compound  system  functional  remark  zero-point correction to the forward barrier (with hydrogen) [eV]  zero-point correction to the forward barrier (with deuterium) [eV]  zero-point correction to the reverse barrier (with hydrogen) [eV]  zero-point correction to the reverse barrier (with deuterium) [eV]  zero-point correction to the reaction energy (with hydrogen) [eV]  zero-point correction to the reaction energy (with deuterium) [eV]
a Ge dangling bond (backed by two Si and one Ge) near the interface of SiO2 on relaxed Si0.5Ge0.5(001)  0.9 Å into the Si0.5Ge0.5 from interface 1, total charge -1, reaction: Ge-H + H in a bond of the channel → bare Ge + H2  r2SCAN  one path at one site in one model; the bonds that change differ from those named; only H's modes are counted; the same calculation in HSE06 missed its lab check  -0.054  -0.039  -0.046  -0.032  -0.009  -0.006
O3≡Si• dangling bond near the SiO$_2$/Si$_{0.75}$Ge$_{0.25}$(001) interface, with the Si$_{0.75}$Ge$_{0.25}$ pseudomorphically strained to Si  3.6 Å into the amorphous SiO2 from interface 2, total charge 0, reaction: Si• + NH3 → Si-NH2 + H  r2SCAN  one path at one site in one model; the bonds that change differ from those named; an end point may not be fully relaxed; the products have a lower arrangement; only H's modes are counted; not checked against measurements  -0.265  -0.188  0.040  0.028  -0.305  -0.216
near-interface Ga dangling bond backed by three N, SiO$_2$ on the polar faces of GaN  0.7 Å into the GaN from interface 1, the Ga face, (0001), of GaN against SiO2, total charge 0, reaction: among the atoms of Ga-H + HF, a step that breaks Ga-H and F-H and forms Ga-F, Ga-H and H-H  r2SCAN  one path at one site in one model; a more direct path may be much lower; an end point may not be fully relaxed; the path dips below its start; the path dips below its end; r2SCAN's zero-point terms may not suit the hybrids; only H's modes are counted, with one too many at the saddle; not checked against measurements  -0.023  -0.017  0.010  0.007  -0.033  -0.023
O-vacancy center near the dielectric/semiconductor interface of HfO$_2$/SiO$_2$/s-Si$_{0.75}$Ge$_{0.25}$(001) (strained to Si)  0.3 Å into the Si0.75Ge0.25 from interface 1, the upper (001) face of Si0.75Ge0.25 against SiO2, total charge 0, reaction: Si-Si + H2S → Si-SH + H-Si  r2SCAN  one path at one site in one model; an end point may not be fully relaxed; more than one step, with one saddle converged; the path dips below its end; only H's modes are counted; not checked against measurements  -0.137  -0.097  -0.094  -0.067  -0.042  -0.030
regular Si-N bond near the interface of Si$_3$N$_4$-covered polar Al$_{0.25}$Ga$_{0.75}$N faces  1.1 Å into the amorphous Si3N4 from interface 2, the N face, (000-1), of Al0.25Ga0.75N against Si3N4, total charge 0, reaction: Si-N + HF → Si-F + H-N  r2SCAN  one path at one site in one model; the bonds that change differ from those named; may include a change elsewhere in the stack; only H's modes are counted, with one too many at the saddle; not checked against measurements  -0.024  -0.017  -0.067  -0.047  0.042  0.030
silicon dangling bond with two Si neighbors and one O neighbor, near the interface between Si(001) and Al$_2$O$_3$  0.6 Å into the Si from interface 2, the lower (001) face of Si against Al2O3, total charge 0, reaction: Si• + NH3 → Si-NH2 + H  r2SCAN  one path at one site in one model; the bonds that change differ from those named; the released atom ends up bonded, not free; only H's modes are counted; not checked against measurements  -0.227  -0.161  -0.059  -0.042  -0.168  -0.119
undercoordinated As with one dangling bond, two bonds to Ga and one to Al near the interface of Al$_2$O$_3$-capped, As-terminated GaAs(001)  1.0 Å into the GaAs from interface 2, the lower As-terminated (001) face of GaAs against Al2O3, total charge 0, reaction: As• + NH3 → As-NH2 + H  r2SCAN  one path at one site in one model; the released atom ends up bonded, not free; only H's modes are counted, with one too many at the saddle; not checked against measurements  -0.153  -0.108  -0.036  -0.025  -0.117  -0.083